Calculated properties

GeSi3O8 in C2/m was studied in DFT-PBE, where its mean atomic volume equals 8.5 Å³/atom.